Simulation summary

Within PBEsol, a (100)-oriented WMoCr surface [P4/nmm, tetragonal] (film 9.1 angstroms in thickness) is found to have a work function φ of 4.20 eV.
a (001)-oriented BaMg2Au surface [Cmcm, orthorhombic] (film 16.8 angstroms in thickness) was studied in LDA, where its work function φ equals 3.34 eV.
Within r2SCAN, a (11-20)-cut slab of CuIrS2 (thickness: approx. 14 Å, indexing: ordered cell, substitution: Ti for outermost Ir) is found to have a work function φ of 4.43 eV.
a (110)-oriented Pt4Cu surface [I4/m, tetragonal] (film 4.3 angstroms in thickness) was studied in v2-sregTM, where its work function φ equals 5.54 eV.
a (001)-oriented IrPtGe2 surface [P2_1/m, monoclinic] (film 6.2 angstroms in thickness) was studied in PBEsol, where its work function φ equals 4.52 eV.
A (110) film of MgAgBi (about 12 Å thick, with Au for the outermost Ag) was studied in optB88-vdW, where its work function φ equals 4.06 eV.
a (10-10)-oriented Ir5Pd surface [P-3m1, trigonal] (film 7.0 angstroms in thickness) was studied in BLYP, where its work function φ equals 4.74 eV.
a (10-10)-oriented Sc3Ru2NiSn3 surface [P-62m, hexagonal] (film 6.4 angstroms in thickness) was studied in PBEsol, where its work function φ equals 3.85 eV.
Within HSE06, the (100) surface of CaMgZn2Al [I-4m2] (8.4 Å film) is found to have a work function φ of 3.41 eV.
a (110)-oriented PdCrO4 surface [I4_1md, tetragonal] (film 8.9 angstroms in thickness) was studied in r2SCAN, where its work function φ equals 6.58 eV.
a (11-20)-oriented La2NiCuGe2 surface [P-6m2, hexagonal] (film 8.3 angstroms in thickness) was studied in LDA, where its work function φ equals 3.83 eV.
The (100) surface of TiWO3 [C2/m] (15.6 Å film) was studied in r2SCAN, where its work function φ equals 4.05 eV.
Within r2SCAN, the (001) surface of BaZnSn2 [Cmcm] (9.5 Å film) is found to have a work function φ of 3.54 eV.
Within PBEsol, a (010)-oriented RuIrCo4 surface [Amm2, orthorhombic] (film 5.2 angstroms in thickness) is found to have a work function φ of 4.69 eV.
a (110)-oriented Ti5MnRh4 surface [P4/mmm, tetragonal] (film 4.2 angstroms in thickness) was studied in r2SCAN, where its work function φ equals 4.25 eV.
Within MGGAC, a (10-10)-oriented LaPdCd surface [P-62m, hexagonal] (film 6.6 angstroms in thickness) is found to have a work function φ of 2.90 eV.